1. TS3 of the aqueous Si(OH)3-NHSiH3 + OH⁻ reaction (Si–N cleavage, cluster model of SiN_x), 6 further explicit waters, etchant at 1 mol/L, associative path; at this point: Si-N breaks: ωB97M-V/SMD//B3LYP-D4 Si-N Wiberg bond order (bond to the leaving group) 0.23, intrinsic atomic orbital charge on the central Si 1.83 e, intrinsic atomic orbital charge on the leaving N -0.96 e
2. first Si-N cleavage intermediate (silicon nitride cluster model Si(NH2)2(OH)-NHSiH3, etchant H3PO4, aqueous), no further explicit waters, etchant at 1 mol/L, associative path; at this point: adduct: ωB97M-V/SMD//B3LYP-D4 Si-N Wiberg bond order (bond to the leaving group) 0.79, intrinsic atomic orbital charge on the central Si 1.80 e, intrinsic atomic orbital charge on the leaving N -1.19 e
3. third transition state in the aqueous cleavage of the Si-N bond of SiF3-N(SiH3)2 (a cluster model of silicon nitride) by acid hydrolysis with H3O⁺, 6 further explicit waters, etchant at 1 mol/L, associative path; at this point: H transfer: ωB97M-V/SMD//B3LYP-D4 Si-N Wiberg bond order (bond to the leaving group) 0.59, intrinsic atomic orbital charge on the central Si 1.97 e, intrinsic atomic orbital charge on the leaving N -1.22 e
4. fourth transition state in the aqueous cleavage of the Si-N bond of SiF3-N(SiH3)2 (a cluster model of silicon nitride) by water, 2 further explicit waters, in pure water, associative path; at this point: 2 H transfers: ωB97M-V/SMD//B3LYP-D4 Si-N Wiberg bond order (bond to the leaving group) 0.60, intrinsic atomic orbital charge on the central Si 1.97 e, intrinsic atomic orbital charge on the leaving N -1.24 e
5. the intermediate in the aqueous cleavage of the Si-N bond of Si(NH2)3-NH2 (a cluster model of silicon nitride) by F⁻, no further explicit waters, etchant at 1 mol/L, associative path; at this point: adduct: ωB97M-V/SMD//B3LYP-D4 Si-N Wiberg bond order (bond to the leaving group) 0.73, intrinsic atomic orbital charge on the central Si 1.73 e, intrinsic atomic orbital charge on the leaving N -1.06 e, Si-F Wiberg bond order (new bond) 0.39
6. INT1 for aqueous HF2⁻/NH4⁺-mediated Si–N cleavage in Si(CH3)2(NH2)–NHSiH3 (SiCN cluster model), 3 further explicit waters, etchant at 1 mol/L, its parts already together, associative path; at this point: adduct: ωB97M-V/SMD//B3LYP-D4 Si-N Wiberg bond order (bond to the leaving group) 0.75, intrinsic atomic orbital charge on the central Si 1.63 e, intrinsic atomic orbital charge on the leaving N -1.16 e, Si-F Wiberg bond order (new bond) 0.45
7. the third intermediate in the aqueous cleavage of the Si-N bond of SiF3-N(CH3)2 (a cluster model of SiCN) by HF2⁻, 3 further explicit waters, etchant at 1 mol/L, associative path; at this point: adduct: ωB97M-V/SMD//B3LYP-D4 Si-N Wiberg bond order (bond to the leaving group) 0.41, intrinsic atomic orbital charge on the central Si 1.98 e, intrinsic atomic orbital charge on the leaving N -0.47 e
8. fourth intermediate in the aqueous cleavage of the Si-N bond of Si(NHSiH3)F2-NHSiH3 (a cluster model of silicon nitride) by H2F3⁻, 3 further explicit waters, etchant at 1 mol/L, associative path; at this point: adduct: ωB97M-V/SMD//B3LYP-D4 Si-N Wiberg bond order (bond to the leaving group) 0.45, intrinsic atomic orbital charge on the central Si 1.95 e, intrinsic atomic orbital charge on the leaving N -0.95 e